{"formula": "BeHgZnTe3", "sg": "Imm2", "xc": "DFT-r2SCAN", "softest optical mode frequency at q = 0 (negative if unstable) [cm^-1]": 28.28}
{"formula": "Ag2CuSn", "sg": "Imm2", "xc": "PET-OMat-S (machine-learned potential)", "softest optical mode frequency at q = 0 (negative if unstable) [cm^-1]": 81.03}